LaWBO6 (No. 4) was studied in an optimally tuned hybrid (PBE-based), where its short-range HFX fraction αSR (tuned) equals 24.3 % and its spread of the Wannier function used for tuning equals 1.09 Å². BiSb7Te12 (No. 12) was studied in r²SCAN+D4, where its Te vacancy formation energy E_vac at the surface equals 1.52 eV. Within DFT (r2SCAN), the (110) surface of Ba2PdGe3 (Fmmm) is found to have a surface formation energy of 0.66 J/m². Within DFT (r2SCAN), Ti8C3N (No. 166) is found to have a formation energy per atom of -0.92 eV per atom. Within DFT (r2SCAN), TiNb12Sn3 (Pmmm) is found to have an atomic volume of 18.5 Å3/atom. SrAl2Te2Se2 (Cccm) was studied in hybrid DFT (HSE06), where its calculated direct band gap equals 3.32 eV. Within r²SCAN+rVV10, Zr2NbGe2 (P4/mbm) is found to have an incompressibility of 154 GPa. TiTa2 (No. 139) was studied in DFT (r2SCAN), where its elastic shear modulus equals 40 GPa and its Young's modulus equals 110 GPa. Within the study of a defect (r²SCAN, against HSE06's band edges), an oxygen interstitial defect in enargite-type Cu3PSe4 is found to have an energy of formation of the defect with the Fermi energy at the gap centre, in the growth limit that favours it of 2.16 eV and an interstitial formation energy at mid-gap (elemental reference) of -0.63 eV. YMoB3 (P21/m) was studied in DFT (r2SCAN), where its incompressibility equals 204 GPa. Within DFT (r2SCAN), LaY2Pt9 (No. 166) is found to have an atomic volume of 18.6 Å3/atom. A rhodium atom occupying a titanium lattice site in Sc2Ti2O7 (No. 12) was studied in r²SCAN, against HSE06's band edges, where its donor CTL below the CB minimum equals 3.13 eV, its acceptor level above the VBM equals 3.03 eV and its deepest defect level measured from the nearest band edge equals 2.41 eV.